DFT results

r2SCAN run on Al8 W3, slab model of the (100) surface, thickness ≈ 13 Å, indexed as {320} in the underlying tetragonal cell, Cu substituted for the outermost Al finished: WF = 4.3 eV
r2SCAN run on Bi4 Pt3 Te2(10-10) surface in P31m, #157, 6.1 Å thick finished: WF = 4.6 eV
HSE06 run on Sc3Cu4Si2 in P-62m, (10-10) surface, 5.5 Å film finished: WF = 3.4 eV
PBEsol run on Hf2ZnC in R-3m, (11-20) surface, 4.9 Å film finished: WF = 3.6 eV
r2SCAN run on W3Cr2 in P4/mmm, (101) surface, 11.9 Å film finished: WF = 4.2 eV
r2SCAN+SOC run on Ca2 Pd2 Sr1(100) surface in P4/mbm, #127, 15.8 Å thick finished: WF = 2.9 eV
rev-vdW-DF2 run on P1 Se2 Y3(10-10) surface in P-3m1, #164, 13.8 Å thick finished: WF = 3.6 eV
HSE06 run on Nb7 Rh6(10-11) surface in R-3m, #166, 8.9 Å thick finished: WF = 4.2 eV
r2SCAN+SOC run on Au1 Ta8(110) surface in I4/mmm, #139, 20.4 Å thick finished: WF = 4.8 eV
r2SCAN run on copper(II) carbodiimide (CuCN2) in Cmcm, #63, (100) slab, 4.5 Å thick finished: WF = 5.8 eV
PBEsol run on Cu1 F6 Pt1(10-10) surface in R-3, #148, 5.8 Å thick finished: WF = 8.5 eV
HSE06 run on Ag2 Pt7(0001) surface in P-31m, #162, 20.7 Å thick finished: WF = 5.7 eV
MGGAC run on Ga1 In1 La1 Y1, slab model of the (110) surface, approximately 8 Å thick, with Sn on the outermost In sites finished: WF = 3.8 eV
rev-vdW-DF2 run on Ag1 In4 Zr5(101) surface in P4/mmm, #123, 9.2 Å thick finished: WF = 4.0 eV
r2SCAN run on Ti1 W3(010) surface in Immm, #71, 6.6 Å thick finished: WF = 4.8 eV
BEEF-vdW run on Mg6RhAg2 in P-3m1, (0001) surface, 8.7 Å film finished: WF = 3.3 eV
r2SCAN run on Fe5 Ni1, slab model of the (010) surface, approximately 15 Å thick, {110} in cubic notation (remark: not the ground state; doubtful: the result may owe much to the strain of another method's geometry) finished: WF = 3.8 eV
LDA run on Ga1 In2 Te3(100) surface in I4/mmm, #139, 4.3 Å thick finished: WF = 4.9 eV
r2SCAN+D3(BJ)-ATM run on Ir2 La1 Sc1 Ti1(100) surface in I-4m2, #119, 6.4 Å thick finished: WF = 3.5 eV
PBEsol run on Rh2Ni3 in R-3m, (10-11) surface, 6.7 Å film finished: WF = 4.9 eV
MS0 run on Mo2 Ta5, slab model of the (0001) surface, around 13 Å thick, {111} surface in the parent cubic setting, substitutional V on the outermost Ta sites (remark: doubtful) finished: WF = 3.8 eV
HSE06 run on Pd1 Sb1 Sr1, slab model of the (11-20) surface, around 9 Å in thickness, indices relative to the ordered structure's axes, outermost Sb exchanged for Bi finished: WF = 3.9 eV
r2SCAN run on C1 Hf1 Zr1(11-20) surface in P3m1, #156, 6.5 Å thick finished: WF = 3.2 eV
PBEsol run on NiGe4 in P4/nbm, (101) surface, 5.7 Å film finished: WF = 4.5 eV
r2SCAN+SOC run on ScAgZnAl in F-43m, (110) surface, 9.1 Å film finished: WF = 4.2 eV
PBEsol run on Cu2 Sn1 Sr1(10-10) surface in P6_3/mmc, #194, 7.6 Å thick finished: WF = 3.4 eV
r2SCAN run on Al1 Ca5 Mg4(101) surface in P4/mmm, #123, 7.6 Å thick finished: WF = 2.9 eV
PBEsol run on Ag1 Y4(101) surface in I4/mmm, #139, 6.9 Å thick finished: WF = 2.9 eV
PBEsol run on Ti1 V2(110) surface in I4/mmm, #139, 4.3 Å thick finished: WF = 4.5 eV
BEEF-vdW run on MnPtCuAl, (110) film, about 11 Å thick, with In for the outermost Al finished: WF = 4.6 eV
PBEsol run on Ni2 Rh1 Sc3 Sn3, slab model of the (10-10) surface, thickness ≈ 13 Å, indices referred to the ordered cell finished: WF = 3.8 eV
LDA run on Al1 Fe2 Mo1(110) surface in Fm-3m, #225, 8.2 Å thick (remark: not the ground state; doubtful) finished: WF = 5.0 eV